Compound, Symmetry, Functional, Stiffness matrix element C44 [GPa], νH, Polycrystalline longitudinal sound velocity [km s⁻¹], S-wave velocity of the polycrystalline material [km s⁻¹], Debye temperature ΘD from the average sound velocity [K]
K6NbPSe8, R3, PET-MAD-S 1.6 (machine-learned potential), 7.91, 0.369, 2.703, 1.232, 130.3